Calculations on gaseous Cu(nacnac)(NCMe) (name: (acetonitrile)(N,N'-dimethyl-2,4-pentanediiminato)copper) with binary-encounter-Bethe (BEB) theory on G0W0 levels//ωB97X-D3(BJ) (remark: not checked against measurements) yield a maximum total electron-impact ionization cross section of 34.2 Å² and an E(σ_max) for electron-impact ionization of 81 eV.
Calculations on gaseous NMe2Pr (name: N,N-dimethylpropylamine) with binary-encounter-Bethe (BEB) theory on G0W0 levels//ωB97X-D3(BJ) (remark: this method missed its lab check) yield a maximum total electron-impact ionization cross section of 17.5 Å².
Calculations on gaseous Mg(OH)(dmap) (name: (1-dimethylamino-2-propoxo)(hydroxo)magnesium) with binary-encounter-Bethe (BEB) theory on G0W0 levels//ωB97X-D3(BJ) (remark: this method missed its lab check) yield a maximum total electron-impact ionization cross section of 23.0 Å².
With binary-encounter-Bethe (BEB) theory on G0W0 levels//ωB97X-D3(BJ), we obtain for gaseous GaH2Me (name: dihydrido(methyl)gallium) (remark: this method missed its lab check) a maximum total electron-impact ionization cross section of 7.34 Å².
Calculations on gaseous Si(NMe2) (name: (dimethylamido)silicon) with binary-encounter-Bethe (BEB) theory on G0W0 levels//ωB97X-D3(BJ) (remark: this method missed its lab check) yield a maximum total electron-impact ionization cross section of 12.5 Å².
Calculations on gaseous Ga(OMe)2 (name: dimethoxogallium) with binary-encounter-Bethe (BEB) theory on Hartree-Fock orbitals with an ωB97M-V threshold (remark: this method missed its lab check) yield a maximum total electron-impact ionization cross section of 11.4 Å².
Calculations on gaseous TaF2(OH) (name: difluoro(hydroxo)tantalum) with binary-encounter-Bethe (BEB) theory on G0W0 levels//ωB97X-D3(BJ) (remark: not checked against measurements) yield a maximum total electron-impact ionization cross section of 9.44 Å² and an E(σ_max) for electron-impact ionization of 87 eV.
With binary-encounter-Bethe (BEB) theory on G0W0 levels//ωB97X-D3(BJ), we obtain for gaseous TaS2 (name: tantalum disulfide) (remark: not checked against measurements) a maximum total electron-impact ionization cross section of 14.4 Å² and an E(σ_max) for electron-impact ionization of 56 eV.